Simulation summary

monoclinic Fe<sub>2</sub>Pt<sub>5</sub>(101) slab (space group No. 15)
functional: r²SCAN
specific surface energy: 1.82 J m-2

orthorhombic TmAgSe<sub>2</sub> (space group No. 19)
functional: r²SCAN
incompressibility: 60 GPa